DFT results

- Ru2Ni (space group P4/nmm): MACE-MPA-0 (machine-learned potential) enthalpy of formation 0.11 eV per atom
- NiAs-type TiTe (space group P63/mmc): GGA-PBEsol (remark: doubtful: it includes the strain energy of another functional's geometry) enthalpy of formation -0.68 eV per atom
- CdZn3S2Te2 (space group P-4m2): GGA-PBE enthalpy of formation -0.55 eV per atom
- LiZnAlF6 (space group P312): PET-MAD-S 1.6 (machine-learned potential) enthalpy of formation -3.31 eV per atom
- MgInAlO4 (space group R3m): PBEsol+D3(BJ) (remark: doubtful: it includes the strain energy of another functional's geometry) enthalpy of formation -2.52 eV per atom
- BiInTa2Se8 (space group P2): MACE-MPA-0+D3(BJ) (machine-learned potential) enthalpy of formation -0.57 eV per atom
- ordered NiGe0.5Si0.5 (space group P21/m): GGA-PBEsol enthalpy of formation -0.48 eV per atom
- PtCu2Al2 (space group R3m): GGA-PBE enthalpy of formation -0.26 eV per atom